alpha-dicalcium silicate hydrate (Ca<sub>2</sub>SiO<sub>5</sub>H<sub>2</sub>), (001) facet, top layer Ca, then O, from the bulk band edges | DFT-r2SCAN | ionization potential: 6.1 eV
ordered Sr<sub>0.5</sub>Ca<sub>1.5</sub>Sn (Pmc2<sub>1</sub>), (011) facet, top layer SrSn, then Ca, from the bulk band edges | DFT-HSE06 | ionization potential: 3.2 eV
TaMg<sub>2</sub>N<sub>3</sub> (C2/m), (131) facet, top layer TaMg2N3, then TaMg2N3, from the bulk band edges | DFT-HSE06 | ionization potential: 4.9 eV
stannite Cu2HgGeS4 (I-42m), (101) surface, ending in half a plane of Hg over S, from the bulk band edges | DFT-r2SCAN | ionization potential: 5.0 eV
CoLaB<sub>3</sub>O<sub>7</sub> (Cmme), (021) facet, top layer BO<sub>3</sub>, then B, from the bulk band edges | r²SCAN+U | ionization potential: 6.0 eV
MnSmCsSe<sub>3</sub> (Cmcm), (010) facet, top layer Cs, then 2 Se, from the bulk band edges | r²SCAN+rVV10 (remark: 4f levels left out) | ionization potential: 3.2 eV
sarcopside-type Ni3(PO4)2 (P21/c), (101) surface, ending in 2 O over P, from the bulk band edges | DFT-HSE06 | ionization potential: 9.2 eV
ordered FeSe<sub>1.5</sub>S<sub>0.5</sub> (Pm), (001) facet, top layer S, then Fe, from the bulk band edges | DFT-HSE06 | ionization potential: 5.5 eV
double perovskite WMnCa<sub>2</sub>O<sub>6</sub>, (010) facet, top layer O, then O, from the bulk band edges | DFT-HSE06 | ionization potential: 6.1 eV
SrB<sub>12</sub>H<sub>12</sub> (strontium closo-dodecaborate) (P31c), (11-20) facet, top layer H (out of BH<sub>2</sub>), then H (out of BH), H, B (out of BH), H, B, B, BH (out of BH<sub>2</sub>) and BH, from the bulk band edges | DFT-r2SCAN | ionization potential: 8.1 eV
Cs<sub>3</sub>NpO<sub>4</sub>(OH)<sub>2</sub>·3H<sub>2</sub>O (C2/c), (11-1) facet, top layer 2 H, then O (out of CsO<sub>2</sub>), H, 2 Cs, CsO (out of CsO<sub>2</sub>), O, OH, O<sub>3</sub>H, H, H and H, from the bulk band edges | DFT-r2SCAN | ionization potential: 4.6 eV
Ag<sub>2</sub>BaS<sub>2</sub> (P-3m1), (10-11) facet, top layer Ag, then S, from the bulk band edges | DFT-HSE06 | ionization potential: 4.8 eV